DFT results

Q: What does LAK on r²SCAN geometries give for a Ga atom (bonded to 5 O; 2.76 Å from the defect) (the lower in coupling of 2 such) at interstitial H (charge -1; as a hydroxyl; nearest metals Ga at 2.6 Å, Ga at 2.6 Å, Ga at 2.8 Å, Ga at 2.8 Å and In at 3.0 Å) in amorphous InGaO_x (In/Ga = 1/5) (remark: such values missed their lab check; a learned potential made the glass; the structure isn't a minimum in HSE06; metals trap two of the electrons, and in HSE06 such forms are almost never as stable as charge +1; includes a lasting rearrangement of the glass)?
A: The quadrupole coupling C_Q of ⁷¹Ga is -18.3 MHz.

Q: What does r²SCAN give for a Ga atom (bonded to 4 O; 3.27 Å from the defect) at an O vacancy with one H 2.1 Å away (charge -1; as H on metal; the missing O was bonded to 3 Ga; the metals nearest to the vacant site are Ga at 1.5 Å, Ga at 1.7 Å, Ga at 2.5 Å, Ga at 3.5 Å and Zn at 3.5 Å) in amorphous GaZnO_x (Ga/Zn = 5/1) (remark: such values missed their lab check; a learned potential made the glass; metals trap two of the electrons)?
A: The quadrupole coupling C_Q of ⁷¹Ga is 23.1 MHz and the field-gradient asymmetry η is 0.27.

Q: What does HSE06 on r²SCAN geometries give for a Ga atom (bonded to 4 O; 2.97 Å from the defect) at an O vacancy (charge +2; the missing O was bonded to 1 Ga and 3 Zn; nearest metals Zn at 2.0 Å, Zn at 2.0 Å, Ga at 2.2 Å, Zn at 2.8 Å and Ga at 3.0 Å) in non-crystalline In–Ga–Zn oxide with [In]:[Ga]:[Zn] = 1:3:6 (remark: such values missed their lab check; a learned potential made the glass; includes a lasting rearrangement of the glass)?
A: The quadrupole coupling C_Q of ⁷¹Ga is 5.9 MHz.

Task: estimate the HSE06 on r²SCAN geometries result for a Ga atom (bonded to 5 O at 1.86 to 2.14 Å) in amorphous InGaO_x (In/Ga = 1/2) (defect-free quenched configuration #5) (remark: such values missed their lab check; a learned potential made the glass; the sign means little, as η is near 1).
Answer: quadrupole coupling C_Q of ⁷¹Ga 21.4 MHz

Task: estimate the LAK on r²SCAN geometries result for a Ga atom (bonded to 4 O; 3.75 Å from the defect) at an O vacancy (charge 0; the missing O was bonded to 2 Ga and 2 Zn; nearest metals Ga at 1.3 Å, Zn at 1.8 Å, Zn at 2.0 Å, Ga at 2.4 Å and Ga at 3.2 Å) in non-crystalline In–Ga–Zn oxide with [In]:[Ga]:[Zn] = 1:2:1 (remark: such values missed their lab check; a learned potential made the glass; includes a lasting rearrangement of the glass).
Answer: quadrupole coupling C_Q of ⁷¹Ga 16.7 MHz

Task: estimate the r²SCAN result for a Ga atom (neighbours O at 1.76, 1.77 and 1.79 Å; nearest metal Zn at 2.84 Å; 2.59 Å from the defect) at an O vacancy (charge +2; the missing O was bonded to 1 Ga and 2 Zn; nearest metals Zn at 1.7 Å, Ga at 2.6 Å, Zn at 3.1 Å, Zn at 3.2 Å and Ga at 3.3 Å) in amorphous GaZnO_x (Ga/Zn = 1/2) (remark: such values missed their lab check; a learned potential made the glass).
Answer: quadrupole coupling C_Q of ⁷¹Ga 63.7 MHz and field-gradient asymmetry η 0.20

Q: What does r²SCAN give for a Ga atom (bonded to 4 O; 3.86 Å from the defect) at an O vacancy (charge +2; the missing O was bonded to 2 In and 1 Ga; nearest metals In at 2.3 Å, Ga at 2.7 Å, In at 2.8 Å, Ga at 3.1 Å and Ga at 3.3 Å) in amorphous In-Ga-Zn oxide (In:Ga:Zn = 1:4:1) (remark: such values missed their lab check; a learned potential made the glass)?
A: The quadrupole coupling C_Q of ⁷¹Ga is -13.9 MHz and the field-gradient asymmetry η is 0.82.

Task: estimate the LAK on r²SCAN geometries result for a Ga atom (bonded to 5 O; 2.65 Å from the defect) at an O vacancy with one H 2.4 Å away (charge -1; as H on metal; the missing O was bonded to 4 Ga; the metals nearest to the vacant site are Ga at 1.2 Å, Ga at 1.5 Å, Ga at 3.2 Å, Ga at 3.4 Å and Ga at 3.4 Å) in Ga2O3 in the amorphous state (remark: such values missed their lab check; a learned potential made the glass; metals trap two of the electrons).
Answer: quadrupole coupling C_Q of ⁷¹Ga 23.0 MHz

Task: estimate the HSE06 on r²SCAN geometries result for a Ga atom (bonded to 4 O at 1.81 to 1.93 Å) in amorphous GaZnO_x (Ga/Zn = 1/1) (defect-free quenched configuration #7) (remark: such values missed their lab check; a learned potential made the glass).
Answer: quadrupole coupling C_Q of ⁷¹Ga 18.0 MHz

Task: estimate the r²SCAN result for a Ga atom (bonded to 4 O at 1.82 to 1.88 Å) (the 2nd highest in coupling of 4 such) in amorphous GaZnO_x (Ga/Zn = 2/1) (defect-free quenched configuration #3) (remark: such values missed their lab check; a learned potential made the glass; the sign means little, as η is near 1).
Answer: quadrupole coupling C_Q of ⁷¹Ga -13.0 MHz and field-gradient asymmetry η 0.90

Task: estimate the HSE06 on r²SCAN geometries result for a Ga atom (bonded to 4 O at 1.86 to 1.90 Å) in amorphous In-Ga-Zn oxide (In:Ga:Zn = 2:3:1) (defect-free, quenched sample 5) (remark: such values missed their lab check; a learned potential made the glass; the sign means little, as η is near 1).
Answer: quadrupole coupling C_Q of ⁷¹Ga -13.7 MHz

Q: What does r²SCAN give for a Ga atom (bonded to 4 O; 3.71 Å from the defect) at an O vacancy (charge 0; the missing O was bonded to 2 Ga and 1 Zn; nearest metals Ga at 1.5 Å, Ga at 1.6 Å, Zn at 1.9 Å, Ga at 3.5 Å and Zn at 3.5 Å) in non-crystalline In–Ga–Zn oxide with [In]:[Ga]:[Zn] = 1:3:2 (remark: such values missed their lab check; a learned potential made the glass)?
A: The quadrupole coupling C_Q of ⁷¹Ga is -18.9 MHz and the field-gradient asymmetry η is 0.21.

Q: What does LAK on r²SCAN geometries give for a Ga atom (bonded to 4 O; 3.99 Å from the defect) at interstitial H (charge -1; as H on metal; nearest metals In at 1.8 Å, In at 2.0 Å, Ga at 3.1 Å, Ga at 3.5 Å and Ga at 3.7 Å) in amorphous InGaO_x (In/Ga = 1/1) (remark: such values missed their lab check; a learned potential made the glass; usually not the lowest form at this charge; the sign means little, as η is near 1)?
A: The quadrupole coupling C_Q of ⁷¹Ga is 10.5 MHz.

Q: What does r²SCAN give for a Ga atom (bonded to 5 O at 1.85 to 2.00 Å) in non-crystalline In–Ga–Zn oxide with [In]:[Ga]:[Zn] = 2:1:3 (defect-free quenched configuration #6) (remark: such values missed their lab check; a learned potential made the glass)?
A: The quadrupole coupling C_Q of ⁷¹Ga is 14.8 MHz and the field-gradient asymmetry η is 0.46.

Task: estimate the LAK on r²SCAN geometries result for a Ga atom (bonded to 4 O; 3.60 Å from the defect) at an O vacancy holding two H (charge +2; as one H on metal and a hydroxyl; the missing O was bonded to 2 Ga and 1 Zn; nearest metals Ga at 1.7 Å, Zn at 2.0 Å, Ga at 2.9 Å, Zn at 3.0 Å and Ga at 3.3 Å) in amorphous GaZnO_x (Ga/Zn = 1/5) (remark: such values missed their lab check; a learned potential made the glass).
Answer: quadrupole coupling C_Q of ⁷¹Ga -10.5 MHz

Q: What does LAK on r²SCAN geometries give for a Ga atom (bonded to 5 O; to 4 O without the defect; 3.25 Å from the defect) at an O vacancy with one H 3.6 Å away (charge -1; as H on metal; the missing O was bonded to 2 In and 1 Zn; the metals nearest to the vacant site are Zn at 1.4 Å, Ga at 1.5 Å, In at 2.4 Å, Zn at 2.9 Å and Zn at 3.5 Å) in non-crystalline InGaZnO4 formed by cooling at 3 kelvin per picosecond (remark: such values missed their lab check; a learned potential made the glass; metals trap two of the electrons, and in HSE06 such forms are almost never as stable as charge +1)?
A: The quadrupole coupling C_Q of ⁷¹Ga is 12.5 MHz.